{"compound": "Sc₂O", "space_group": "P-3m1", "method": "LAK", "calculated VBM–CBM gap [eV]": 0.00}
{"compound": "YInCu₂O₄", "space_group": "P2/m", "method": "DFT-PBEsol", "largest normal-mode wavenumber at the simulation cell's Brillouin-zone center [cm-1]": 666.4, "enthalpy of mixing ΔH_mix from the R-3m end members YCuO₂ and InCuO₂ [meV per atom]": 27.86}
{"compound": "Y₂ScInN₄", "space_group": "P4mm", "system": "-2% biaxial strain parallel to (001)", "method": "DFT (r2SCAN)", "out-of-plane strain normal to (001) [%]": 1.797}
{"compound": "β-dialuminium titanium pentaoxide", "space_group": "Cmcm", "method": "PBEsol+DMFT", "long-time d-shell moment in the paramagnet (maximum over sites) [Bohr magnetons]": 0.000, "maximum equal-time d-shell moment [Bohr magnetons]": 1.172}
{"compound": "InAlTeS2", "space_group": "Cm", "method": "HSE06+D3(BJ)", "largest normal-mode wavenumber at the simulation cell's Brillouin-zone center [cm-1]": 487.5}
{"compound": "ordered CaS₀.₅Se₀.₅", "space_group": "P4/mmm", "system": "-0.75% biaxial strain parallel to (001)", "method": "DFT-PBEsol", "atomic volume [A^3/atom]": 23.5}
{"compound": "Ti₂Mo₂C₃", "space_group": "C2/m", "system": "+0.75% biaxial strain parallel to (001)", "method": "DFT-PBEsol", "atomic volume [A^3/atom]": 11.2}
{"compound": "Zr6C2O", "space_group": "P-31m", "method": "optB88-vdW", "calculated VBM–CBM gap [eV]": 0.00}
{"compound": "In₃Ga₃AlSb₇", "space_group": "R3m", "method": "DFT (r2SCAN)", "remark": "without LO-TO splitting", "maximum zone-center phonon frequency (no LO-TO splitting) [cm-1]": 317}
{"compound": "AgCuHfSe₃", "space_group": "Cmcm", "method": "DFT (r2SCAN)", "atomic volume [A^3/atom]": 20.6}
{"compound": "MgCdZnO₃", "space_group": "P3m1", "system": "pressurized to 10 GPa", "method": "DFT-PBEsol", "softest optical mode frequency at q = 0 (negative if unstable) [cm-1]": 27.19}
{"compound": "Ta₂ZrSi₃C₆", "space_group": "P3m1", "method": "hybrid DFT (HSE06)", "E_form [eV atom⁻¹]": 0.00}